Simulation summary

When Na2TeBr3Cl3 in Cm is calculated with MACE-MPA-0 (machine-learned potential), the mean atomic volume is 33.1 Å³ per atom.
We ran PET-MAD-S 1.6 (machine-learned potential) on KBrF2 in P63/mmc, hexagonal and found that its mean atomic volume is 24.1 Å³ per atom.